Relaxed structures from a DFT study of these cases:
- a Si dangling bond (backed by two Si and one Ge, a centre of the Pb family) with added SH near the interface of SiO2 on Si0.75Ge0.25(001) strained to Si
- a Si dangling bond (backed by two Si and one Ge, a centre of the Pb family) near the interface of SiO2 on Si0.75Ge0.25(001) strained to Si

They can include metastable forms and reference structures, such as a clean host or a free molecule. Learned potentials proposed many of the starting structures, and made any amorphous part.

A periodic cell (Ge20H6O69SSi113), relaxed in r2SCAN:
209
Lattice="10.8886 0 0 0 10.8886 0 0.5327 0.1803 30.2467" pbc="T T T"
O 8.334 2.707 0.244
O 2.824 8.194 0.153
Si 4.415 4.109 0.629
Si 1.668 7.097 0.595
Si 3.943 9.316 0.631
Si 1.292 1.274 0.706
Si 9.152 9.1 0.742
Si 7.257 1.562 0.758
Si 9.451 3.774 0.833
Si 7.462 7.375 0.753
Si 2.824 5.409 1.84
Si 5.59 8.199 1.938
Si 2.834 0.036 1.971
Si 5.69 2.765 2.05
Si 8.329 5.521 1.962
Si 0.104 8.199 1.962
Si 8.298 10.846 2.09
Si 0.054 2.601 2.173
Si 4.222 1.401 3.322
Si 1.509 4.066 3.311
Si 4.212 6.771 3.254
Si 1.476 9.55 3.341
Si 7.007 4.148 3.392
Si 9.707 6.803 3.371
Si 6.859 9.547 3.404
Si 9.618 1.273 3.515
Si 2.877 8.167 4.647
Si 2.882 2.757 4.706
Ge 5.54 5.443 4.739
Si 8.304 8.184 4.705
Si 8.316 2.752 4.774
Ge 0.147 5.407 4.753
Ge 0.129 10.817 4.837
Ge 5.514 10.907 4.785
Ge 1.523 1.394 6.145
Ge 1.542 6.83 6.124
Ge 6.951 6.836 6.14
Si 4.159 9.495 6.134
Ge 6.935 1.407 6.171
Si 4.196 4.075 6.152
Si 9.667 4.057 6.172
Si 9.615 9.473 6.187
Si 5.551 2.753 7.545
Si 2.874 5.444 7.536
Si 8.308 5.426 7.516
Si 11.009 8.149 7.527
Si 5.55 8.19 7.522
Si 2.846 10.868 7.523
Si 8.297 10.883 7.542
Si 11.018 2.725 7.552
Si 4.186 1.373 8.863
Si 9.64 1.37 8.912
Si 1.516 4.068 8.89
Si 6.953 4.08 8.895
Si 4.21 6.828 8.904
Si 9.657 6.786 8.877
Si 1.479 9.512 8.884
Si 6.92 9.531 8.891
Si 8.302 8.159 10.215
Si 2.881 2.73 10.261
Si 8.299 2.741 10.291
Ge 5.576 5.435 10.287
Ge 11.008 5.402 10.272
Si 2.855 8.199 10.268
Ge 5.523 10.904 10.264
Ge 10.995 10.861 10.291
Si 9.595 9.476 11.642
Ge 1.533 1.368 11.68
Ge 6.883 1.411 11.7
Si 4.217 4.057 11.681
Si 9.658 4.058 11.701
Ge 1.52 6.796 11.669
Ge 6.981 6.829 11.691
Si 4.166 9.564 11.683
Si 10.953 8.124 13.002
Si 5.558 8.229 12.994
Si 8.206 10.814 12.984
Si 11.033 2.709 13.05
Si 2.913 5.42 13.053
Si 8.338 5.428 13.091
Si 2.861 10.904 13.137
Si 5.525 2.775 13.16
Si 9.593 1.272 14.243
Si 1.433 9.439 14.336
Si 1.552 4.059 14.399
Si 4.28 6.861 14.356
Si 6.862 9.523 14.442
Si 6.972 4.125 14.489
Si 9.657 6.817 14.469
Si 4.168 1.423 14.576
Si 10.896 10.761 15.596
Si 8.36 2.643 15.69
Si 2.828 8.134 15.685
Ge 11.096 5.441 15.788
Ge 5.781 5.725 15.842
Si 8.291 8.22 15.789
Ge 5.56 10.925 15.932
Si 3.001 2.982 15.959
O 1.01 0.983 16.264
Si 10.037 3.68 16.94
Si 4.217 4.595 17.089
Si 1.828 6.571 17.116
Si 4.036 9.497 17.115
Si 9.426 9.752 17.1
Si 7.299 1.158 17.165
Si 0.743 2.075 17.432
O 2.265 2.668 17.455
Ge 7.029 7.115 17.493
O 3.037 5.603 17.654
O 8.364 10.891 17.65
H 9.596 4.062 18.289
O 5.04 3.98 18.352
O 1.121 7.214 18.434
O 9.978 8.94 18.417
O 6.812 1.999 18.475
S 2.741 10.518 18.5
Si 5.463 8.505 18.609
O 11.043 1.313 18.736
Si 6.325 3.397 19.132
O 7.567 4.446 19.204
O 9.638 6.396 19.245
Si 10.652 7.67 19.175
H 2.616 9.438 19.293
Si 8.056 5.994 19.402
O 6.004 9.818 19.464
O 4.821 7.496 19.748
Si 10.854 1.292 20.336
O 5.824 3.114 20.624
O 9.279 1.221 20.747
O 11.083 8.174 20.651
O 0.641 2.641 20.878
Si 5.644 10.399 20.944
O 0.66 10.827 20.925
O 4.659 0.784 21.023
O 7.76 6.333 20.977
O 3.236 2.952 21.252
Si 4.588 7.652 21.351
Si 4.7 2.336 21.477
O 1.588 4.98 21.613
Si 10.929 9.481 21.591
O 7.021 10.888 21.612
O 3.054 7.258 21.673
Si 1.761 3.36 21.784
O 4.924 9.187 21.756
O 9.345 9.725 21.84
Si 8.575 0.262 21.86
O 5.531 6.667 22.208
Si 7.03 6.108 22.413
Si 2.329 6.09 22.526
O 7.001 4.547 22.868
O 5.195 2.534 23.009
O 0.785 9.223 22.994
O 8.744 0.953 23.302
O 1.476 2.849 23.288
O 3.459 5.264 23.34
O 1.338 6.74 23.616
O 7.72 6.966 23.602
Si 6.201 3.506 23.832
H 1.945 3.242 24.032
Si 0.67 8.107 24.156
O 10.025 7.79 24.475
Si 8.083 1.21 24.745
O 7.2 2.565 24.685
O 5.339 4.385 24.886
Si 3.912 5.13 24.875
Si 8.6 7.235 24.933
O 7.175 10.806 25.158
O 2.747 4.206 25.534
O 1.382 8.646 25.485
O 4.027 6.582 25.56
O 8.762 5.831 25.74
O 9.308 1.441 25.774
O 7.958 8.369 25.905
O 5.435 8.828 25.95
H 2.839 10.624 26.095
Si 6.88 9.555 26.155
O 0.756 2.694 26.386
Si 4.531 7.668 26.652
Si 2.146 9.458 26.654
Si 2.033 3.574 26.839
Si 10.155 2.247 26.881
O 9.363 3.627 27.222
Si 8.978 5.207 27.22
O 3.24 8.416 27.286
O 3.116 2.627 27.572
O 5.291 4.159 27.645
O 6.925 10.18 27.657
O 1.626 4.796 27.805
O 5.385 6.84 27.764
O 1.078 9.971 27.76
O 10.182 6.047 27.937
O 5.372 1.452 27.962
O 7.599 5.384 28.037
O 10.354 1.211 28.119
Si 4.57 2.826 28.244
Si 6.019 5.454 28.322
Si 6.155 0.241 28.718
Si 0.585 5.542 28.786
Si 11.025 10.779 28.797
O 9.918 9.759 29.411
O 1.39 6.744 29.507
O 5.101 10.209 29.538
H 7.71 7.323 29.565
O 7.224 0.947 29.695
O 4.426 3.121 29.832
O 10.928 4.462 29.849
O 5.774 5.366 29.93
H 2.349 2.408 29.973
O 0.98 0.338 30.098

A periodic cell (Ge20H6O69SSi113), relaxed in HSE06:
209
Lattice="10.8886 0 0 0 10.8886 0 0.5327 0.1803 30.2467" pbc="T T T"
O 2.831 8.191 0.181
O 8.331 2.713 0.275
Si 4.422 4.122 0.64
Si 1.676 7.095 0.616
Si 1.297 1.269 0.72
Si 3.948 9.314 0.654
Si 7.257 1.565 0.777
Si 7.472 7.379 0.785
Si 9.163 9.107 0.763
Si 9.45 3.776 0.858
Si 2.835 5.416 1.86
Si 2.829 0.028 1.989
Si 8.332 5.522 1.988
Si 0.109 8.197 1.978
Si 5.596 8.2 1.958
Si 5.687 2.767 2.06
Si 8.3 10.849 2.105
Si 0.059 2.598 2.184
Si 4.219 1.402 3.33
Si 1.515 4.066 3.319
Si 4.217 6.776 3.271
Si 7.004 4.147 3.404
Si 9.71 6.806 3.385
Si 1.478 9.546 3.357
Si 6.864 9.55 3.416
Si 9.62 1.277 3.526
Si 2.884 2.759 4.714
Si 2.88 8.168 4.66
Si 8.307 8.187 4.714
Si 8.318 2.755 4.782
Ge 0.152 5.406 4.76
Ge 5.541 5.444 4.751
Ge 0.128 10.817 4.847
Ge 5.514 10.91 4.791
Ge 1.544 6.831 6.132
Ge 6.952 6.84 6.148
Si 4.16 9.499 6.142
Ge 1.523 1.396 6.152
Ge 6.936 1.41 6.177
Si 4.195 4.077 6.16
Si 9.668 4.059 6.177
Si 9.613 9.475 6.196
Si 5.551 2.756 7.549
Si 2.875 5.444 7.542
Si 8.311 5.427 7.519
Si 5.549 8.194 7.526
Si 11.008 8.15 7.529
Si 2.847 10.87 7.527
Si 8.296 10.885 7.546
Si 11.016 2.728 7.556
Si 4.184 1.378 8.862
Si 9.637 1.374 8.911
Si 1.515 4.07 8.89
Si 6.953 4.082 8.894
Si 4.208 6.832 8.905
Si 9.655 6.789 8.876
Si 1.478 9.514 8.882
Si 6.92 9.534 8.891
Si 8.301 8.161 10.21
Si 2.88 2.733 10.257
Si 8.296 2.744 10.287
Ge 5.575 5.438 10.282
Ge 11.007 5.407 10.269
Si 2.853 8.203 10.266
Ge 5.522 10.908 10.261
Ge 10.993 10.863 10.286
Si 9.593 9.478 11.635
Ge 1.532 1.37 11.673
Ge 6.879 1.416 11.698
Si 4.214 4.061 11.674
Si 9.653 4.062 11.693
Ge 1.518 6.801 11.669
Ge 6.979 6.833 11.686
Si 4.161 9.569 11.677
Si 11.028 2.713 13.036
Si 2.913 5.423 13.046
Si 10.949 8.132 12.997
Si 5.55 8.233 12.983
Si 8.204 10.812 12.975
Si 8.334 5.431 13.081
Si 2.858 10.907 13.13
Si 5.519 2.781 13.153
Si 9.592 1.275 14.225
Si 4.275 6.867 14.347
Si 1.431 9.448 14.331
Si 1.546 4.061 14.381
Si 6.855 9.524 14.427
Si 6.966 4.131 14.476
Si 9.647 6.823 14.455
Si 4.16 1.428 14.565
Si 10.886 10.769 15.582
Si 8.357 2.646 15.663
Si 2.825 8.14 15.677
Ge 11.091 5.444 15.762
Ge 5.778 5.733 15.83
Si 8.274 8.218 15.774
Si 2.987 2.986 15.942
Ge 5.557 10.927 15.913
O 0.986 0.987 16.267
Si 10.028 3.686 16.913
Si 7.297 1.166 17.139
Si 4.206 4.598 17.068
Si 1.82 6.571 17.097
Si 4.038 9.503 17.105
Si 9.411 9.753 17.072
Si 0.733 2.087 17.427
O 2.252 2.677 17.432
Ge 7.019 7.119 17.49
O 3.028 5.605 17.63
O 8.359 10.899 17.62
H 9.568 4.086 18.249
O 5.037 3.984 18.325
O 6.809 2.016 18.44
O 1.103 7.214 18.409
O 9.966 8.933 18.38
S 2.76 10.545 18.477
Si 5.454 8.511 18.611
O 11.045 1.353 18.748
Si 6.315 3.402 19.11
O 7.554 4.452 19.194
O 9.628 6.403 19.239
Si 10.64 7.675 19.151
H 2.568 9.45 19.231
Si 8.05 5.994 19.401
O 5.994 9.822 19.462
O 4.822 7.506 19.754
Si 10.853 1.312 20.345
O 5.806 3.111 20.595
O 11.077 8.197 20.617
O 9.281 1.239 20.761
O 0.637 2.652 20.905
Si 5.641 10.404 20.941
O 0.653 10.84 20.915
O 4.655 0.785 21.021
O 7.764 6.321 20.978
O 3.231 2.951 21.264
Si 4.597 7.66 21.356
Si 4.696 2.337 21.467
O 1.594 4.984 21.639
Si 10.921 9.492 21.569
O 7.021 10.896 21.596
O 3.069 7.255 21.681
Si 1.762 3.365 21.805
O 4.926 9.196 21.757
O 9.34 9.733 21.817
Si 8.572 0.267 21.855
O 5.552 6.691 22.213
Si 7.043 6.114 22.418
Si 2.337 6.1 22.54
O 6.99 4.558 22.877
O 5.205 2.535 22.991
O 0.771 9.227 22.971
O 8.735 0.933 23.307
O 1.484 2.852 23.306
O 3.462 5.28 23.359
O 1.345 6.763 23.618
O 7.751 6.96 23.603
Si 6.197 3.503 23.828
H 1.937 3.255 24.051
Si 0.674 8.13 24.15
O 10.039 7.806 24.494
Si 8.083 1.213 24.747
O 7.199 2.564 24.671
O 5.324 4.357 24.89
Si 3.914 5.129 24.889
Si 8.613 7.247 24.94
O 7.176 10.819 25.184
O 2.737 4.224 25.55
O 1.397 8.694 25.459
O 4.054 6.575 25.573
O 9.311 1.463 25.764
O 8.779 5.851 25.759
O 7.958 8.383 25.899
O 5.441 8.83 25.974
H 2.857 10.643 26.132
Si 6.881 9.564 26.171
O 0.762 2.696 26.403
Si 4.536 7.666 26.665
Si 2.151 9.47 26.656
Si 10.156 2.252 26.881
Si 2.035 3.58 26.854
O 9.369 3.634 27.224
Si 8.988 5.214 27.231
O 3.233 8.41 27.277
O 3.128 2.643 27.578
O 5.314 4.157 27.662
O 6.918 10.186 27.673
O 1.622 4.788 27.83
O 5.382 6.838 27.781
O 1.073 9.965 27.76
O 5.367 1.455 27.998
O 7.607 5.396 28.042
O 10.19 6.044 27.959
O 10.346 1.199 28.105
Si 4.576 2.837 28.261
Si 6.029 5.458 28.335
Si 6.156 0.243 28.742
Si 0.587 5.539 28.81
Si 11.027 10.78 28.796
O 9.931 9.763 29.433
O 1.4 6.731 29.534
H 7.726 7.319 29.598
O 5.113 10.211 29.569
O 7.225 0.95 29.715
O 4.416 3.148 29.842
O 10.922 4.471 29.877
O 5.788 5.369 29.941
H 2.387 2.406 30.011
O 0.988 0.358 30.082
